* monoclinic HfO2 in P21/c, Mg atom occupying a Hf lattice site neighboring a Ta atom occupying a Hf lattice site (MgHf–TaHf), in its lowest form at each charge: r2SCAN (remark: the pair may not be bound; not checked against measurements) Ω_rel for q = -3 with E_F at the valence-band maximum 5.9 Å^3, ΔV_rel (q = -3, E_F = E_C) 3.3 Å^3
* alpha-quartz SiO2 in P3221, Sn atom occupying a Si lattice site neighboring a Zr atom occupying a Si lattice site (SnSi–ZrSi), in its lowest form at each charge: r2SCAN (remark: not checked against measurements) Ω_rel for q = +1 with E_F at the valence-band maximum 14.4 Å^3, ΔV_rel (q = +1, E_F = E_C) 29.3 Å^3